Calculations on Ti_W in orthorhombic BWO in #41 (1 out of 4) with GGA-PBEsol (remark: doubtful) yield a calculated largest gap near EF of 1.185 eV.

With OFR2, we obtain for Rh_Cd in cinnabar-phase cadmium(II) telluride (1 out of 12) a substitution energy of 1.51 eV.

Calculations on orthorhombic Pt₅NiGeSi₂ in #38 with GGA-PBEsol yield a lowest zone-center optical phonon frequency (negative if imaginary) of 51.86 1/cm.

Calculations on tetragonal Mg₃Ir₂Ag in #123 with GGA-PBEsol yield a formation enthalpy of -0.24 eV atom⁻¹.